Computed values

crystal & symmetry & case & theory & remark & result \\
\hline
LaF$_{3}$ (0001) & - & ligand transfer F* + SiCl(CH3)3 → Cl* + SiF(CH3)3, which hands Cl to a top La atom (originally bonded to 9 F), 1.33 nm² cell & r2SCAN+rVV10 & not checked against measurements; includes a rearrangement after desorption & desorption energy of the product molecule -0.25 eV \\
MoO$_{2}$N* → MoO$_{2}$* + N* on the Mo/N-terminated β-Mo$_{2}$N(001) surface & - & - & optB88-vdW//rev-vdW-DF2 & this method puts whole depositions too far uphill & ΔE of reaction with adsorbates at infinite separation -0.45 eV \\
Si-I & - & oxygen interstitial complexed with an indium substitutional, charge 0, spin 1/2, about Cs symmetry, nucleus: Si with 1 O at 1.62 Å, 2 Si at 2.30 Å and 1 In at 2.65 Å, with the most spin & DD-PBE0 on HSE06 geometries & the isotropic part lacks core polarization & ²⁹Si isotropic hyperfine coupling constant -94.9 MHz; silicon-29 dipolar hyperfine coupling constant (A∥ − A$_{iso}$)/2 -32.6 MHz \\
PF$_{5}$ adsorbed on the hydroxylated (0001) surface of α-Al$_{2}$O$_{3}$, with 15.3 bridging OH groups per nm² & - & coverage 0.73 per nm², reacted: split into POHF4 (with OH from the surface, unbound) and F (on Al), 1 P-F bond opened & HSE06-D3//r2SCAN+rVV10 & not checked against measurements; other products may be lower & reactive adsorption energy from the gas (negative if exothermic) -1.72 eV \\
Ir & Fm-3m & Re on Ir's site & PBEsol + defect scattering theory & spin-orbit coupling would change it & specific residual resistivity (dilute limit) 1.29 μΩ cm per at.% \\
unmodified cobalt (0001) & - & ordered monolayer of the carboxylic acid C9H18O2 (R-COOH → RCOO* + ½ H2, R = octyl), 3.81 molecules per nm², 1 per cell & rev-vdW-DF2 & - & number of gauche torsions along the tails, N$_{g}$ 0 per cell; mean number of adsorbate–substrate bonds 2 per molecule; mean bonding distance between oxygen in the molecule and cobalt in the surface 1.97 Å \\
hydroxylated monoclinic ZrO2(-111), with 4.5 bridging OH per nm² & - & reaction Ru(tmm)(CO)3 → Ru(tmm)(CO)2* + CO (Ru(tmm)(CO)3 = tricarbonyl(trimethylenemethane)ruthenium) at a full inhibitor layer of butanal (bound by butanal + H* → C4H9O*; 3.0 per nm²), less one molecule per cell,, 1.33 nm² cell, gas at 10 Pa & transition-state theory on r2SCAN+rVV10 & not checked against measurements; with estimated vibrations & activation energy of the reaction from the adsorbed state, from the local Arrhenius slope at 250 °C 1.90 eV; log10(A / s⁻¹) for the reaction from the adsorbed state at 250 °C 13.1; log10[k(250 °C)/s⁻¹] for the adsorbed precursor state reacting -5.2; log10 of the backward rate constant (s⁻¹) at 250 °C 10.8; lg of the reactive collision probability at the surface at 250 °C -14.6 \\
gas-phase dissociative ionization e⁻ + SbH2(NMe2) → SbH2⁺ + NMe2 + 2 e⁻ & - & - & B2GP-PLYP-D3(BJ)//ωB97X-D3(BJ) & not checked against measurements & 0 K thermochemical threshold energy 10.67 eV \\